Simulation summary

compound  symmetry  system  method  result
LaCoP  #109  ε_biax = +1.6% in the (001) plane, all other strains zero  r²SCAN  DOS within ~0.2 eV of EF 1.039 states/eV per atom; elastic strain energy 7.637 meV/atom; mean in-plane stress (negative in compression) 3.865 GPa
Cu3AuAg8  C2/m  -  MACE-MPA-0 (machine-learned potential)  modulus of rigidity (Hill average) 26.01 GPa; polycrystalline Young's modulus (Hill) 71.42 GPa; maximum zone-centre phonon frequency ω_max of the modelled cell 169.0 cm⁻¹; ν_VRH 0.373; polycrystalline longitudinal sound velocity 3.514 km s⁻¹; transverse acoustic velocity vT in polycrystalline form 1.581 km s⁻¹
ScCuSi  #194  -  PET-MAD-S 1.6 (machine-learned potential)  B0 101 GPa
NaAlAsH  #186  -  CAM-B3LYP  B0 39 GPa
ordered Sn0.4Si0.1Ge0.5  #8  -  BEEF-vdW  V/N 28.7 Å^3/atom
TiZn5Sb  #123  -  HSE06  V/N 17.7 Å^3/atom
Ga5N3As2  R3m  at 2.5 GPa  SCAN+rVV10  calculated electronic band gap 0.00 eV
ordered Zr0.5Ti0.5Se2.5S0.5  #6  -  r²SCAN+D3(BJ)  density 5.278 g/cc; avg. NN distance rNN 2.452 Å; lattice parameter a 5.325 Å; b lattice parameter 3.636 Å; c 9.276 Å; β (conventional cell) 97.53 °